Calculations on Al4 Ga1 In1 S1 Se5 (No. 8) with r2SCAN+D3(BJ) yield a mean distance from Ga to its 4 nearest neighbours of 2.494 Å and a mean distance from Al to its 4 nearest neighbours of 2.458 Å.
With PBEsol, we obtain for a neutral manganese vacancy defect (Vac_Mn) (next to 10 Mn and 2 Si) in Mn8 Si1 (No. 139) (27-atom supercell) (remark: doubtful) a density of states within about 0.4 eV of the Fermi level of 1.260 states/eV per atom, a spin polarisation near the Fermi level of 3.32 %, a net spin moment of the cell of 0.994 μB and a largest spin moment on one atom of 1.091 μB.
With WC, we obtain for Co3 Ni3 Pd1 (No. 107) (remark: doubtful: it includes the strain energy of another functional's geometry) a formation energy of 0.05 eV/atom.
When undoped ZrSiO4 (body-centred tetragonal, I41/amd) is measured, the band gap is 6.5 eV (approximate). With M05-2X, we obtain for Rh substituting for Si in ZrSiO4 (I41/amd) (25% Rh) a calculated widest gap near the Fermi level of 5.959 eV, a calculated gap between filled and empty levels of 5.959 eV, a net spin moment of the cell of 1 μB and a largest spin moment on one atom of 0.674 μB.
Calculations on Hf substituting for Ta in Ti2TaSi6 (C222) (1 in 4) with r2SCAN+SOC (remark: doubtful: it includes the strain energy of another functional's geometry) yield a substitution energy of 0.35 eV.
With BEEF-vdW, we obtain for a sodium-for-zinc substitution (Na_Zn) in ilmenite ZnSnO₃ (sublattice concentration 1/8) (remark: doubtful: it includes the strain energy of another functional's geometry) a substitution energy of 1.22 eV.
With HSE06, we obtain for As2 Co2 Mg1 (No. 69) a net magnetic moment of 0.32 μB/atom.
With r2SCAN+D3(BJ), we obtain for a neutral sulfur vacancy defect (Vac_S) (site 4 of 6) in Hf1 S6 Se4 Sn4 (No. 156) (45-atom cell, μ_i = μ_i(pure element)) a formation energy of 1.80 eV.
With r2SCAN, we obtain for a nickel-for-copper substitution (Ni_Cu) in Cu1 Te4 Zr2 (No. 141) (sublattice concentration 1/4) a lattice constant a of 8.254 Å, a lattice constant c of 11.68 Å, a mean distance from the doped site to its 4 nearest neighbours of 2.466 Å and a change in volume per atom of -0.935 %.
With PBEsol, we obtain for Co1 Ga1 Pt1 Ti1 (No. 160) (remark: doubtful: the average over energy may be far from the value at the Fermi level itself, and can even change the other way) a density of states within about 0.4 eV of the Fermi level of 0.518 states/eV per atom.
With MACE-MPA-0 (machine-learned potential), we obtain for Au substituting for Zn in TiZnIn2 (P4/mmm) (1 in 8) a substitution energy of -0.52 eV.
With HSE06, we obtain for a neutral nitrogen vacancy defect (Vac_N) (site 2 of 3) in Al5 N6 Sc1 (No. 115) (48-atom supercell) a calculated widest gap near the Fermi level of 2.511 eV and a calculated gap between filled and empty levels of 0.000 eV.
Calculations on Sn substituting for In (site 3 of 4) in LaY2In9 (P4/mmm) (1 in 18) with r2SCAN yield a substitution energy of 0.14 eV.
Calculations on a slab cut parallel to the (101̄0) plane of Bi2 Pd1 Sn3 Sr3 (film thickness ~14 Å, plane indexed on the ordered lattice, Ba replacing the outermost Sr atoms) with HSE06 (remark: doubtful) yield a work function of 2.51 eV.
With PBEsol, we obtain for Al1 La2 O6 Y1 (No. 14) a formation energy of -3.46 eV/atom.
Calculations on the (110) surface of NbW2Mo (F-43m) (9.0 Å film) with r2SCAN+SOC yield a work function of 4.64 eV.
With HSE06, we obtain for the Bi2 Ca1 Sn2 (0001) surface (No. 166) (8.9 Å thick layer) an ionization energy of 4.01 eV.
With HSE06, we obtain for a neutral palladium antisite on the magnesium site (Pd_Mg) in Mg1 Pd4 Sb1 (No. 12) (36-atom cell, μ_i = μ_i(pure element)) (remark: doubtful: it includes the strain energy of another functional's geometry) a formation energy of 1.22 eV.
Calculations on the Ca4 Sr3 (101) surface (No. 139) (9.0 Å thick layer) with WC yield a surface energy of 0.69 J/m2.
Calculations on Ga substituting for Ti in Zn2TiO4 (P4322) (1 in 4) with r2SCAN+D3(BJ) (remark: doubtful: the moment doesn't fit the electron count, so bands are partly filled on this k-mesh) yield a net spin moment of the cell of 0.556 μB and a largest spin moment on one atom of 0.129 μB.
Calculations on the Ta1 Zn3 (101̄1) surface (No. 194) (9.4 Å thick layer) with r2SCAN yield a work function of 4.39 eV.
With r2SCAN, we obtain for a neutral Cr vacancy in Ca2CrTaO6 (C2/m) (40-atom cell) (remark: not the ground state) a net spin moment of the cell of 6 μB and a largest spin moment on one atom of 2.048 μB.
Calculations on I substituting for Se (next to 3 Ge) in SnGeS2Se2 (P3m1) (1 in 8) with AK13 yield a calculated widest gap near the Fermi level of 0.780 eV and a calculated gap between filled and empty levels of 0.000 eV.
Calculations on a neutral palladium vacancy defect (Vac_Pd) (11-fold site) in Nb1 Pd5 Zn1 (No. 123) (28-atom supercell) with HSE06 yield a density of states within about 0.4 eV of the Fermi level of 0.182 states/eV per atom.